harmonic transition-state theory on r2SCAN+rVV10//rev-vdW-DF2 run on conversion of Rh(CH2CHCH2)(CO)2* + H* to Rh(CO)2* + CH3CHCH2* on the Si-terminated (011) slab of RhSi in the MnP structure (unit cell with b < a < c) (remark: the same calculation in rev-vdW-DF2 missed its lab check on barriers; only an estimate, as no saddle converged) finished: log10 of the forward rate constant in site⁻¹ s⁻¹ at 200 °C and unit coverages = 8.7, log10 of the forward rate constant in site⁻¹ s⁻¹ at 300 °C and unit coverages = 9.5, log10 of the forward rate constant in site⁻¹ s⁻¹ at 400 °C and unit coverages = 10.1, lg(k_rev/s⁻¹) at 300 °C, site-normalised, unit coverages = 5.4
harmonic transition-state theory on optB88-vdW//rev-vdW-DF2 run on decomposition of SiH4* to SiH3* + H* over silicon-terminated tetragonal MoSi2(112) with preadsorbed oxygen (12.1 atoms/nm²), 1.24 nm² cell (remark: the same calculation in rev-vdW-DF2 missed its lab check on clean surfaces' barriers; the surface itself rearranges; the layer has a lower arrangement that the search missed; the barrier may be too high, as the path starts above the reactants' lowest state; the layer rearranges into a higher form than its reference, and a lower one may exist; may include a further rebuilding of the surface) finished: log10 of the rate constant of the forward reaction in s⁻¹ at 200 °C = -3.6, log10 of the rate constant of the forward reaction in s⁻¹ at 300 °C = -0.8, log10 of the rate constant of the forward reaction in s⁻¹ at 400 °C = 1.1, lg(k_rev/s⁻¹) at 300 °C, site-normalised, unit coverages = 3.1